Computed values

At the DFT (r2SCAN) level, a neutral Ni vacancy (VNi) (next to 4 Fe, 4 Ni and 4 Pt) in Fe$_{2}$Pt$_{3}$Ni$_{3}$ [I4$_{1}$22, No. 98] (32-atom cell, from the pure elements) shows an E$_{f}$ of 1.49 eV.

At the PET-OMat-S+D3(BJ) (machine-learned potential) level, neutral Ga on the Al site (GaAl) (next to 1 As and 3 Sb) in ordered Ga$_{0.5}$Al$_{0.5}$As$_{0.25}$Sb$_{0.75}$ [P1, No. 1] (32-atom cell, from the pure elements) shows an E$_{f}$ of 0.00 eV.

According to hybrid DFT (HSE06), neutral interstitial C (C$_{\mathrm{i}}$) in La$_{2}$AuGa$_{7}$ [P$\bar{4}$m2, No. 115] (30-atom cell, from the pure elements) (remark: doubtful: it includes the strain energy of another functional's geometry) has an E$_{f}$ of 2.74 eV.

At the hybrid DFT (HSE06) level, a neutral Au-on-S antisite in CsAu3S2 [P-3m1] (36-atom cell, from the pure elements) (remark: doubtful: it includes the strain energy of another functional's geometry) shows an E$_{f}$ of 2.79 eV.

According to DFT (r2SCAN), a neutral O vacancy (VO) (site 1 of 2) in La$_{4}$Cu$_{3}$S$_{4}$O$_{4}$ [Fmm2, No. 42] (30-atom cell, from the pure elements) has an E$_{f}$ of 3.51 eV.

At the hybrid DFT (HSE06) level, the neutral H self-interstitial (H$_{\mathrm{i}}$) in SrNiH$_{6}$ [R$\bar{3}$m, No. 166] (32-atom cell, from the pure elements) (remark: doubtful: it includes the strain energy of another functional's geometry) shows an E$_{f}$ of 1.51 eV.

According to PET-OMat-S (machine-learned potential), neutral Hg on the Zn site (HgZn) (site 4 of 4) in HgZn$_{2}$SeTe$_{2}$ [P3m1, No. 156] (36-atom cell, from the pure elements) has an E$_{f}$ of 0.75 eV.

At the DFT-PBEsol level, a neutral Pd vacancy (VPd) (4-fold site) in SrPd$_{2}$GaSi [P4/nmm, No. 129] (40-atom cell, from the pure elements) shows an E$_{f}$ of 2.12 eV.